Relaxed structures from a DFT study of the ligand transfer F* + Hacac → acac* + HF, which hands acac to a top Ca atom (originally bonded to 7 F) on CaF2(111)

They can include metastable forms and reference structures, such as a clean host or a free molecule. Learned potentials proposed many of the starting structures, and made any amorphous part.

A slab (C5Ca36F72H8O2), relaxed in r2SCAN+rVV10 with the first 24 atoms held:
123
Lattice="13.2681 0 0 6.634 11.4905 0 0 0 27.5" pbc="T T F"
F -0.001 0 6.001
F 6.634 0 6
F 3.317 1.915 6
F 9.951 1.915 6.001
F 6.633 3.83 6
F 13.267 3.83 6.002
F 3.317 5.744 6
F 9.951 5.745 6
F 6.634 7.66 6.001
F 13.268 7.66 6.001
F 9.951 9.575 6.001
F 16.585 9.576 6.001
Ca 2.211 -0.001 6.802
Ca 8.845 0 6.802
Ca 5.528 1.914 6.802
Ca 12.162 1.915 6.802
Ca 2.211 3.83 6.802
Ca 8.845 3.83 6.802
Ca 5.528 5.745 6.802
Ca 12.162 5.745 6.802
Ca 8.845 7.66 6.802
Ca 15.479 7.66 6.802
Ca 5.528 9.575 6.802
Ca 12.162 9.575 6.802
F 11.057 0.002 7.59
F 1.106 1.917 7.593
F 7.739 1.915 7.59
F 4.422 3.829 7.589
F 11.057 3.83 7.593
F 7.737 5.745 7.588
F 14.372 5.746 7.602
F 4.423 7.661 7.589
F 11.059 7.66 7.594
F 7.739 9.575 7.59
F 14.372 9.572 7.595
F 11.057 11.488 7.588
F 2.209 0.004 9.132
F 5.528 1.911 9.132
F 12.165 1.919 9.137
F 8.848 3.829 9.133
F 15.475 3.836 9.139
F 5.525 5.745 9.133
F 12.161 5.744 9.143
F 8.852 7.66 9.132
F 15.478 7.657 9.14
F 5.529 9.578 9.133
F 12.163 9.572 9.138
F 15.476 11.483 9.132
Ca 11.057 0.001 9.916
Ca 7.742 1.91 9.917
Ca 14.369 1.924 9.927
Ca 4.422 3.831 9.914
Ca 11.06 3.827 9.93
Ca 7.74 5.745 9.912
Ca 4.425 7.66 9.915
Ca 11.065 7.661 9.936
Ca 7.742 9.578 9.918
Ca 14.369 9.562 9.936
Ca 11.056 11.487 9.914
Ca 14.363 5.75 9.957
F 0.001 0.004 10.712
F 3.314 1.918 10.699
F 9.944 1.902 10.704
F 6.64 3.824 10.7
F 13.269 3.836 10.741
F 9.946 5.744 10.71
F 16.579 5.746 10.717
F 6.647 7.664 10.698
F 13.268 7.655 10.744
F 9.945 9.582 10.709
F 16.585 9.575 10.706
F 13.27 11.485 10.711
F 4.418 0.009 12.237
F 11.061 0.002 12.249
F 4.444 3.829 12.237
F 7.716 5.742 12.243
F 4.46 7.659 12.23
F 1.106 1.916 12.268
F 7.74 1.909 12.255
F 11.035 3.79 12.25
F 14.376 5.746 12.328
F 11.041 7.687 12.264
F 7.735 9.584 12.257
F 14.375 9.572 12.28
Ca 0.002 0.002 13.041
Ca 6.634 0.001 13.033
Ca 3.332 1.908 13.013
Ca 9.949 1.909 13.042
Ca 6.633 3.825 13.034
Ca 3.338 5.746 13.033
Ca 9.917 5.741 13.017
Ca 6.635 7.662 13.035
Ca 9.948 9.58 13.04
Ca 16.603 9.582 13.019
Ca 13.259 3.818 13.103
Ca 13.251 7.675 13.145
F 12.057 5.715 13.747
F 2.281 3.802 13.843
F 8.826 3.826 13.849
F 8.826 7.66 13.844
F 15.593 7.68 13.82
F 12.139 9.632 13.848
F 2.215 0.014 13.863
F 5.528 1.915 13.852
F 12.157 1.887 13.867
F 5.532 5.743 13.868
F 5.529 9.576 13.862
F 15.483 11.483 13.866
H 13.145 5.594 15.471
O 13.447 7.186 15.564
O 13.452 4.66 15.707
H 14.68 9.324 16.029
H 2.055 2.868 16.061
C 14.486 7.213 16.267
C 14.539 4.779 16.452
H 16.184 8.493 16.527
C 15.1 8.527 16.639
C 15.075 6.005 16.752
C 15.093 3.49 16.927
H 15.961 6.052 17.369
H 14.338 2.965 17.518
H 2.722 3.635 17.524
H 14.886 8.737 17.691

A slab (C5Ca36F72H8O2), relaxed in r2SCAN+rVV10 with the first 24 atoms held:
123
Lattice="13.2681 0 0 6.634 11.4905 0 0 0 27.5" pbc="T T F"
F -0.001 0 6.001
F 6.634 0 6
F 3.317 1.915 6
F 9.951 1.915 6.001
F 6.633 3.83 6
F 13.267 3.83 6.002
F 3.317 5.744 6
F 9.951 5.745 6
F 6.634 7.66 6.001
F 13.268 7.66 6.001
F 9.951 9.575 6.001
F 16.585 9.576 6.001
Ca 2.211 -0.001 6.802
Ca 8.845 0 6.802
Ca 5.528 1.914 6.802
Ca 12.162 1.915 6.802
Ca 2.211 3.83 6.802
Ca 8.845 3.83 6.802
Ca 5.528 5.745 6.802
Ca 12.162 5.745 6.802
Ca 8.845 7.66 6.802
Ca 15.479 7.66 6.802
Ca 5.528 9.575 6.802
Ca 12.162 9.575 6.802
F 11.056 0 7.589
F 1.106 1.914 7.591
F 7.739 1.915 7.589
F 4.422 3.83 7.591
F 11.054 3.834 7.594
F 7.741 5.744 7.595
F 14.373 5.744 7.591
F 4.422 7.66 7.588
F 11.056 7.658 7.599
F 7.741 9.576 7.59
F 14.373 9.575 7.59
F 11.056 11.488 7.592
F 2.214 0.001 9.137
F 8.843 -0.001 9.133
F 5.525 1.908 9.131
F 12.157 1.926 9.13
F 8.846 3.829 9.138
F 15.478 3.83 9.133
F 5.533 5.744 9.134
F 12.161 5.745 9.141
F 8.847 7.66 9.14
F 15.48 7.658 9.131
F 5.531 9.576 9.131
F 12.16 9.57 9.137
Ca 11.056 0.003 9.914
Ca 7.737 1.91 9.916
Ca 14.371 1.92 9.919
Ca 4.423 3.829 9.917
Ca 11.051 3.84 9.937
Ca 7.751 5.741 9.936
Ca 14.374 5.744 9.921
Ca 4.422 7.659 9.911
Ca 11.051 7.653 9.949
Ca 7.745 9.582 9.923
Ca 14.373 9.572 9.918
Ca 11.054 11.484 9.926
F 13.256 0.021 10.693
F 3.318 1.918 10.714
F 9.951 1.915 10.712
F 6.627 3.815 10.7
F 13.267 3.83 10.72
F 3.325 5.742 10.705
F 9.949 5.745 10.744
F 6.634 7.662 10.703
F 13.273 7.658 10.713
F 9.956 9.572 10.73
F 16.592 9.575 10.703
F 13.261 11.482 10.71
F 7.733 1.897 12.242
F 14.401 5.74 12.247
F 17.68 7.656 12.246
F 7.714 9.639 12.236
F 14.397 9.576 12.245
F 4.412 0.01 12.268
F 1.112 1.912 12.258
F 4.423 3.834 12.258
F 11.055 3.826 12.28
F 7.711 5.704 12.265
F 11.078 7.655 12.295
F 17.689 11.485 12.251
Ca 13.257 0.01 13.026
Ca 3.318 1.92 13.043
Ca 9.95 1.907 13.036
Ca 6.63 3.813 13.025
Ca 13.272 3.833 13.047
Ca 3.318 5.743 13.043
Ca 6.608 7.67 13.001
Ca 13.286 7.657 13.039
Ca 16.585 9.575 13.038
Ca 13.273 11.485 13.039
Ca 9.957 5.733 13.143
Ca 9.966 9.581 13.075
F 8.764 7.7 13.634
F 8.817 3.769 13.846
F 12.224 5.742 13.835
F 12.209 9.583 13.818
F 2.198 0.015 13.898
F 5.528 1.914 13.858
F 12.164 1.907 13.853
F 2.219 3.827 13.859
F 5.526 5.746 13.887
F 15.494 7.659 13.856
F 18.792 9.577 13.862
F 15.483 11.488 13.855
O 9.786 6.242 15.637
H 10.221 7.758 15.593
O 10.07 8.744 15.793
H 6.899 5.273 16.001
H 8.476 10.78 16.007
H 8.354 4.252 16.155
C 8.706 6.353 16.275
C 7.856 5.146 16.521
C 8.937 8.773 16.476
C 8.248 7.618 16.752
C 8.506 10.129 16.886
H 7.325 7.675 17.31
H 7.535 10.109 17.373
H 7.626 5.055 17.585
H 9.247 10.554 17.567

A slab (C5Ca36F72H8O2), relaxed in r2SCAN+rVV10 with the first 24 atoms held:
123
Lattice="13.2681 0 0 6.634 11.4905 0 0 0 27.5" pbc="T T F"
F -0.001 0 6.001
F 6.634 0 6
F 3.317 1.915 6
F 9.951 1.915 6.001
F 6.633 3.83 6
F 13.267 3.83 6.002
F 3.317 5.744 6
F 9.951 5.745 6
F 6.634 7.66 6.001
F 13.268 7.66 6.001
F 9.951 9.575 6.001
F 16.585 9.576 6.001
Ca 2.211 -0.001 6.802
Ca 8.845 0 6.802
Ca 5.528 1.914 6.802
Ca 12.162 1.915 6.802
Ca 2.211 3.83 6.802
Ca 8.845 3.83 6.802
Ca 5.528 5.745 6.802
Ca 12.162 5.745 6.802
Ca 8.845 7.66 6.802
Ca 15.479 7.66 6.802
Ca 5.528 9.575 6.802
Ca 12.162 9.575 6.802
F 11.057 0.002 7.59
F 7.739 1.915 7.589
F 14.373 1.917 7.592
F 4.422 3.829 7.589
F 11.057 3.83 7.592
F 7.738 5.745 7.588
F 14.372 5.746 7.602
F 4.423 7.66 7.589
F 11.059 7.66 7.594
F 7.739 9.575 7.59
F 14.372 9.572 7.595
F 11.057 11.488 7.588
F 2.209 0.005 9.131
F 5.527 1.912 9.131
F 12.164 1.919 9.137
F 8.849 3.829 9.132
F 15.475 3.835 9.138
F 5.526 5.745 9.133
F 12.162 5.744 9.142
F 8.852 7.66 9.131
F 15.478 7.657 9.14
F 12.163 9.572 9.138
F 18.796 9.577 9.132
F 15.476 11.482 9.132
Ca 11.056 0.001 9.916
Ca 7.741 1.91 9.917
Ca 14.369 1.925 9.927
Ca 4.422 3.831 9.913
Ca 11.061 3.827 9.93
Ca 7.74 5.745 9.912
Ca 4.425 7.66 9.915
Ca 11.065 7.662 9.936
Ca 7.743 9.579 9.918
Ca 14.368 9.562 9.935
Ca 11.056 11.487 9.914
Ca 14.364 5.749 9.955
F 13.268 0.004 10.711
F 3.314 1.919 10.699
F 9.943 1.902 10.704
F 6.64 3.824 10.7
F 13.27 3.836 10.74
F 9.947 5.745 10.71
F 16.58 5.745 10.715
F 6.647 7.666 10.697
F 13.269 7.655 10.745
F 9.945 9.583 10.707
F 16.584 9.575 10.706
F 13.269 11.486 10.711
F 4.417 0.009 12.238
F 11.06 0.001 12.25
F 4.445 3.828 12.237
F 11.037 3.79 12.249
F 7.715 5.743 12.242
F 4.46 7.661 12.229
F 1.105 1.916 12.267
F 7.74 1.909 12.256
F 14.376 5.744 12.326
F 11.041 7.689 12.264
F 7.737 9.584 12.257
F 14.373 9.574 12.281
Ca 0.002 0.002 13.041
Ca 6.631 0.002 13.037
Ca 3.331 1.909 13.013
Ca 9.949 1.91 13.042
Ca 6.633 3.826 13.035
Ca 3.338 5.744 13.032
Ca 9.914 5.743 13.017
Ca 6.635 7.664 13.034
Ca 9.948 9.582 13.044
Ca 16.602 9.581 13.018
Ca 13.259 3.819 13.101
Ca 13.249 7.674 13.144
F 12.056 5.717 13.746
F 2.279 3.801 13.84
F 8.828 3.829 13.845
F 8.826 7.659 13.843
F 15.593 7.679 13.813
F 2.213 0.014 13.863
F 5.528 1.915 13.852
F 12.158 1.888 13.866
F 5.531 5.743 13.865
F 5.531 9.577 13.86
F 12.139 9.634 13.85
F 15.483 11.483 13.868
H 13.153 5.6 15.474
O 13.455 7.186 15.568
O 13.456 4.662 15.706
H 14.706 9.316 16.017
H 2.001 2.834 16.059
C 14.499 7.209 16.265
C 14.55 4.775 16.441
C 15.107 8.523 16.643
H 16.194 8.488 16.562
C 15.094 5.999 16.736
C 15.095 3.483 16.918
H 15.986 6.042 17.345
H 2.753 3.617 17.47
H 14.356 2.991 17.556
H 14.865 8.743 17.687

A slab (C5Ca36F71H7O2), relaxed in r2SCAN+rVV10 with the first 24 atoms held:
121
Lattice="13.2681 0 0 6.634 11.4905 0 0 0 27.5" pbc="T T F"
F -0.001 0 6.001
F 6.634 0 6
F 3.317 1.915 6
F 9.951 1.915 6.001
F 6.633 3.83 6
F 13.267 3.83 6.002
F 3.317 5.744 6
F 9.951 5.745 6
F 6.634 7.66 6.001
F 13.268 7.66 6.001
F 9.951 9.575 6.001
F 16.585 9.576 6.001
Ca 2.211 -0.001 6.802
Ca 8.845 0 6.802
Ca 5.528 1.914 6.802
Ca 12.162 1.915 6.802
Ca 2.211 3.83 6.802
Ca 8.845 3.83 6.802
Ca 5.528 5.745 6.802
Ca 12.162 5.745 6.802
Ca 8.845 7.66 6.802
Ca 15.479 7.66 6.802
Ca 5.528 9.575 6.802
Ca 12.162 9.575 6.802
F 11.059 0.001 7.588
F 1.11 1.908 7.589
F 7.74 1.918 7.584
F 4.42 3.829 7.588
F 11.058 3.835 7.599
F 7.734 5.744 7.591
F 14.367 5.747 7.598
F 11.058 7.656 7.595
F 17.686 7.661 7.587
F 7.744 9.573 7.594
F 14.376 9.578 7.593
F 11.056 11.488 7.592
F 8.855 0.016 9.135
F 5.526 1.912 9.13
F 12.166 1.919 9.132
F 8.848 3.832 9.13
F 15.47 3.835 9.131
F 5.509 5.747 9.134
F 8.848 7.656 9.137
F 15.472 7.658 9.134
F 5.537 9.573 9.13
F 12.163 9.571 9.135
F 8.856 11.471 9.141
F 12.16 5.747 9.151
Ca 11.067 0.002 9.917
Ca 1.116 1.899 9.908
Ca 7.743 1.928 9.905
Ca 4.409 3.827 9.918
Ca 11.058 3.845 9.934
Ca 7.73 5.743 9.917
Ca 14.356 5.759 9.94
Ca 11.061 7.657 9.937
Ca 17.677 7.663 9.912
Ca 7.759 9.564 9.939
Ca 14.377 9.576 9.927
Ca 11.055 11.474 9.937
F 6.648 0.015 10.693
F 3.315 1.918 10.697
F 9.976 1.943 10.723
F 6.615 3.829 10.694
F 13.282 3.806 10.708
F 9.923 5.736 10.728
F 16.549 5.743 10.729
F 6.615 7.656 10.701
F 13.273 7.68 10.742
F 16.6 9.584 10.692
F 6.64 11.484 10.704
F 9.974 9.541 10.767
F 4.415 0.025 12.245
F 11.067 0.003 12.246
F 7.767 1.967 12.231
F 7.705 5.718 12.239
F 17.641 7.661 12.244
F 14.427 9.59 12.241
F 1.137 1.864 12.253
F 4.406 3.83 12.251
F 11.098 3.908 12.305
F 14.285 5.752 12.303
F 11.091 7.56 12.255
F 7.743 9.568 12.26
Ca 6.676 0.068 12.995
Ca 3.339 1.881 13.038
Ca 9.969 1.939 13.034
Ca 13.326 3.749 13.009
Ca 6.614 3.844 13.033
Ca 16.546 5.749 13.046
Ca 6.571 7.657 13.012
Ca 16.579 9.591 13.035
Ca 6.658 11.446 13.036
Ca 9.882 5.779 13.088
Ca 13.23 7.729 13.141
Ca 10.009 9.495 13.17
F 12.281 9.737 13.71
F 8.87 0.046 13.835
F 5.547 1.939 13.841
F 12.175 1.881 13.833
F 5.484 5.747 13.84
F 8.672 7.611 13.799
F 18.778 9.569 13.846
F 2.224 3.806 13.853
F 8.848 3.844 13.865
F 15.459 7.667 13.877
F 8.865 11.454 13.889
O 12.328 5.508 14.315
O 11.045 7.878 14.872
C 12.182 5.33 15.588
H 12.418 3.203 15.706
H 13.906 4.125 15.926
C 10.872 7.393 16.013
C 12.837 4.106 16.164
C 11.46 6.169 16.426
H 9.011 8.263 16.517
C 9.998 8.153 16.974
H 10.406 9.157 17.11
H 12.72 4.036 17.243
H 11.348 5.872 17.459
H 9.897 7.666 17.942

A slab (C5Ca36F72H8O2), relaxed in r2SCAN+rVV10 with the first 24 atoms held:
123
Lattice="13.2681 0 0 6.634 11.4905 0 0 0 27.5" pbc="T T F"
F -0.001 0 6.001
F 6.634 0 6
F 3.317 1.915 6
F 9.951 1.915 6.001
F 6.633 3.83 6
F 13.267 3.83 6.002
F 3.317 5.744 6
F 9.951 5.745 6
F 6.634 7.66 6.001
F 13.268 7.66 6.001
F 9.951 9.575 6.001
F 16.585 9.576 6.001
Ca 2.211 -0.001 6.802
Ca 8.845 0 6.802
Ca 5.528 1.914 6.802
Ca 12.162 1.915 6.802
Ca 2.211 3.83 6.802
Ca 8.845 3.83 6.802
Ca 5.528 5.745 6.802
Ca 12.162 5.745 6.802
Ca 8.845 7.66 6.802
Ca 15.479 7.66 6.802
Ca 5.528 9.575 6.802
Ca 12.162 9.575 6.802
F 4.42 0.001 7.602
F 11.054 -0.001 7.589
F 1.109 1.915 7.594
F 7.74 1.915 7.589
F 4.422 3.826 7.595
F 11.056 3.83 7.59
F 7.74 5.747 7.59
F 14.373 5.743 7.588
F 4.423 7.66 7.59
F 11.056 7.662 7.593
F 7.741 9.575 7.592
F 14.373 9.575 7.589
F 8.843 0 9.133
F 5.527 1.911 9.141
F 12.169 1.915 9.132
F 2.212 3.826 9.138
F 8.845 3.832 9.132
F 5.525 5.737 9.132
F 12.16 5.751 9.132
F 8.847 7.664 9.137
F 15.479 7.657 9.132
F 5.532 9.575 9.133
F 12.157 9.581 9.139
F 8.845 11.489 9.143
Ca 11.057 0 9.912
Ca 1.114 1.916 9.936
Ca 7.742 1.915 9.914
Ca 4.417 3.816 9.936
Ca 11.06 3.833 9.918
Ca 7.739 5.747 9.916
Ca 14.373 5.743 9.914
Ca 4.424 7.655 9.918
Ca 11.052 7.67 9.928
Ca 7.743 9.572 9.93
Ca 14.373 9.576 9.914
Ca 4.412 0.004 9.956
F 6.629 -0.001 10.717
F 13.264 0 10.711
F 3.317 1.91 10.746
F 9.964 1.92 10.697
F 6.634 3.83 10.706
F 13.262 3.837 10.708
F 3.318 5.74 10.711
F 9.951 5.749 10.711
F 6.626 7.647 10.704
F 13.265 7.664 10.7
F 9.952 9.58 10.743
F 16.591 9.57 10.7
F 7.777 1.914 12.23
F 7.743 5.746 12.249
F 14.37 5.754 12.239
F 14.395 9.574 12.238
F 17.667 11.488 12.243
F 4.426 -0.001 12.327
F 14.357 1.944 12.266
F 4.424 3.828 12.28
F 11.053 3.838 12.257
F 4.422 7.655 12.255
F 11.057 7.66 12.267
F 7.719 9.535 12.25
Ca 6.656 0 13.033
Ca 9.952 1.918 13.034
Ca 6.652 3.836 13.019
Ca 13.265 3.837 13.043
Ca 9.953 5.746 13.041
Ca 16.583 5.746 13.035
Ca 6.631 7.654 13.043
Ca 13.283 7.653 13.013
Ca 16.584 9.571 13.035
Ca 19.868 11.488 13.017
Ca 3.299 1.93 13.145
Ca 9.943 9.562 13.101
F 8.74 11.462 13.745
F 5.642 1.934 13.819
F 12.142 1.915 13.844
F 15.458 3.889 13.848
F 12.231 9.546 13.842
F 18.778 9.573 13.848
F 8.846 3.831 13.861
F 5.531 5.738 13.866
F 12.165 5.757 13.863
F 8.84 7.632 13.866
F 15.478 7.661 13.852
F 15.483 11.489 13.866
H 9.825 11.337 15.468
O 3.496 1.438 15.565
O 10.13 10.401 15.702
H 4.736 3.571 16.034
H 12.001 8.608 16.061
C 4.532 1.461 16.271
H 6.233 2.735 16.543
C 11.214 10.517 16.453
C 5.148 2.773 16.647
C 5.116 0.252 16.758
C 11.763 9.226 16.928
H 6 0.296 17.378
H 11.004 8.698 17.509
H 12.656 9.367 17.532
H 4.927 2.985 17.698

A slab (C5Ca36F72H8O2), relaxed in r2SCAN+rVV10 with the first 24 atoms held:
123
Lattice="13.2681 0 0 6.634 11.4905 0 0 0 27.5" pbc="T T F"
F -0.001 0 6.001
F 6.634 0 6
F 3.317 1.915 6
F 9.951 1.915 6.001
F 6.633 3.83 6
F 13.267 3.83 6.002
F 3.317 5.744 6
F 9.951 5.745 6
F 6.634 7.66 6.001
F 13.268 7.66 6.001
F 9.951 9.575 6.001
F 16.585 9.576 6.001
Ca 2.211 -0.001 6.802
Ca 8.845 0 6.802
Ca 5.528 1.914 6.802
Ca 12.162 1.915 6.802
Ca 2.211 3.83 6.802
Ca 8.845 3.83 6.802
Ca 5.528 5.745 6.802
Ca 12.162 5.745 6.802
Ca 8.845 7.66 6.802
Ca 15.479 7.66 6.802
Ca 5.528 9.575 6.802
Ca 12.162 9.575 6.802
F 4.422 0 7.588
F 11.056 -0.001 7.59
F 1.107 1.913 7.588
F 7.741 1.917 7.589
F 4.423 3.83 7.59
F 11.055 3.831 7.592
F 7.741 5.745 7.593
F 14.372 5.747 7.594
F 11.058 7.659 7.602
F 17.688 7.659 7.589
F 7.74 9.575 7.589
F 14.371 9.573 7.595
F 5.53 1.916 9.132
F 12.16 1.918 9.132
F 8.847 3.833 9.137
F 15.476 3.836 9.131
F 5.534 5.746 9.132
F 12.162 5.745 9.143
F 8.851 7.659 9.139
F 15.475 7.659 9.138
F 5.526 9.573 9.131
F 12.16 9.572 9.14
F 8.846 11.488 9.133
F 15.474 11.484 9.132
Ca 4.421 0.002 9.914
Ca 1.105 1.915 9.911
Ca 7.741 1.915 9.915
Ca 4.423 3.834 9.918
Ca 11.052 3.832 9.929
Ca 7.75 5.746 9.927
Ca 14.37 5.753 9.937
Ca 4.421 7.658 9.914
Ca 7.741 9.575 9.914
Ca 14.365 9.563 9.936
Ca 17.686 11.489 9.917
Ca 11.065 7.653 9.955
F 6.634 0 10.705
F 13.259 0.003 10.7
F 3.314 1.93 10.696
F 9.944 1.902 10.704
F 6.636 3.832 10.71
F 13.27 3.826 10.71
F 3.326 5.744 10.709
F 9.955 5.749 10.739
F 6.638 7.659 10.701
F 13.263 7.658 10.747
F 9.954 9.571 10.716
F 16.581 9.574 10.711
F 4.403 0.034 12.228
F 1.116 1.893 12.243
F 7.74 1.92 12.248
F 11.032 3.793 12.25
F 4.432 7.661 12.241
F 7.727 9.594 12.237
F 4.432 3.832 12.257
F 7.74 5.744 12.267
F 14.406 5.745 12.266
F 11.054 7.661 12.326
F 14.373 9.575 12.28
F 17.686 11.486 12.256
Ca 6.631 0.019 13.017
Ca 3.319 1.918 13.033
Ca 9.948 1.91 13.043
Ca 6.635 3.832 13.04
Ca 13.284 3.799 13.018
Ca 3.324 5.747 13.044
Ca 6.622 7.669 13.016
Ca 9.939 9.593 13.033
Ca 16.586 9.574 13.037
Ca 19.898 11.488 13.035
Ca 9.946 5.73 13.099
Ca 13.287 7.652 13.148
F 12.192 5.64 13.747
F 12.168 1.898 13.847
F 2.221 3.813 13.845
F 8.787 7.704 13.838
F 12.123 9.684 13.807
F 2.208 0.002 13.866
F 8.836 -0.001 13.867
F 5.529 1.916 13.86
F 8.824 3.811 13.865
F 5.539 5.753 13.865
F 15.539 7.669 13.851
F 5.53 9.575 13.855
H 11.523 6.521 15.476
O 12.732 7.589 15.573
O 10.559 6.305 15.698
H 13.926 9.755 16.023
H 8.072 6.785 16.053
C 12.209 8.51 16.247
C 10.085 7.318 16.406
H 12.446 10.622 16.532
C 13.025 9.704 16.632
C 10.855 8.416 16.693
C 8.694 7.127 16.88
H 8.285 8.045 17.297
H 10.427 9.216 17.28
H 8.68 6.348 17.646
H 13.317 9.612 17.682
